Simulation summary

When monoclinic Sr2PdCu2 (space group C2/m, No. 12) is calculated with DFT-r2SCAN, the formation energy is -0.2 eV per atom.
When SrY2Se4 (space group Cmcm) is calculated with r²SCAN+SOC, the valence spin splitting is 0.00 meV, the valence spin splitting coefficient α is 0.00 eV Å, the conduction spin splitting is 0.00 meV and the conduction spin splitting coefficient α is 0.00 eV Å.
When orthorhombic YAu6In (space group Pmm2, No. 25) is calculated with DFT-r2SCAN, the resistivity times mean free path along worst axis is 17.3 ×10⁻¹⁶ Ω m².
When tetragonal Y2Ir4InSn3 (space group P-4m2, No. 115) is calculated with DFT-r2SCAN, the unscreened plasma energy of free electrons is 3.77 eV, the least unscreened plasma energy over polarisations is 2.98 eV, the lowest plasmon is 13.92 eV, the sunlight absorbed by an opaque piece is 45 %, the daylight through a 10 nm film is 28 % and the width of hyperbolic range is 0.00 eV.